Computed values

Within DFT-r2SCAN, SnSi5C4Ge2 (space group Cm) (+2.25% biaxial strain in the (010) plane, other dimensions held) is found to have a DOS within ~0.4 eV of EF of 0.087 states/eV per atom and a mean in-plane stress σ∥ (positive = tensile) of 7.374 GPa.